r²SCAN gives Au-197 Moessbauer spectrometry of AgAu₂Sn₆ (No. 12) a quadrupole splitting (Au) of 0.21 mm/s, a field gradient Vzz (Au) of 1.93 ×10²¹ V/m² and a field gradient's asymmetry (Au) of 0.43.